| Formula | Case | Method | Remark | Fermi level above the amorphous In₃GaZn₂O₈ VBM at which charge states -1 and -2 have equal formation energy [eV] |
|---|---|---|---|---|
| Zn substituting for Hf near the a-HfO₂/a-In₃GaZn₂O₈ interface | at a depth of 2.5 Å in amorphous HfO₂ from interface 2, 7-fold coordinated by O | TASK | one site in one model; a metastable level in HSE06; the same calculation in HSE06 missed its lab check | 0.21 |